Simulation summary

1. bare Si(100)-p(2×2) surface with asymmetric dimers, one impact of a neutral 50 eV Ar atom, incident at 55° from the normal, on a line that passes 1.52 Å from Si 0.7 Å below the top and 1.34 Å from Si 1.4 Å below the top, slab at 0 K, depths below the host's highest atom, negative above it: r2SCAN molecular dynamics (remark: one trajectory, not a mean) lattice kinetic energy of the slab at time 290.8 fs 8.22 eV, lattice kinetic energy of the slab at time 332.8 fs 7.15 eV
2. aqueous WO2(OH)-OWO2OH + H3PO4 reaction (W–O cleavage, WO3 cluster model), 6 additional explicit water molecules, 1 M etchant, pathway in which the metal first binds the incoming group: B3LYP-D4/C-PCM (remark: this method missed its lab check; the vibrations don't confirm a saddle; the metal has fewer neighbors than in many solids, so may react far more easily than its film; the metal may hold too few waters; ωB97M-V's barriers on metals are below measured ones; forms with a further bridge, which can be much lower, were left out) G(top) − G(bottom) at 25 °C for the two points that set the ωB97M-V barrier 39.0 kJ mol⁻¹
3. monoclinic HfO2 [P21/c], In–N defect pair (In_Hf–N_O), charge +3, spin 1/2, on the O site with 3 Hf at a mean 2.08 Å, about C1 symmetry, nucleus: O with 4 Hf at 2.11 to 2.26 Å, 2.52 Å from the atom with the most spin: HSE06 integrated p spin density inside the atomic PAW sphere 0.014 electrons
4. amorphous In-Ga-Zn oxide (In:Ga:Zn = 3:2:1), O atom (bonded to 2 In and 1 Zn; 2.95 Å from the defect) at an O vacancy holding one H (charge +1; as H on metal; the missing O was bonded to 3 In; nearest metals In at 2.0 Å, In at 2.5 Å, In at 3.2 Å, In at 3.3 Å and Ga at 3.5 Å): r²SCAN (remark: not checked against measurements; a learned potential made the glass; without the cell's charged background, about 0.2 eV higher per unit of positive charge; with the core hole its sign may differ) initial-state O 1s core-level binding energy shift relative to the O average in the defect-free film 0.07 eV, O 1s BE shift (initial state only, same atom, defective minus pristine) 0.29 eV